* zirconia (No. 14), baddeleyite, a < b < c, β = 99°, uniaxial tensile stress along [100]: DFT-r2SCAN shortest Zr–O bond length at peak stress among bonds present in the unstrained crystal 2.07 Å, max. Zr-O interatomic distance at max. stress (zero-strain neighbor list) 2.38 Å, shortest interatomic distance d(O–O) at the highest stress for pairs that were neighbours before straining 2.56 Å, max. O-O interatomic distance at max. stress (zero-strain neighbor list) 2.66 Å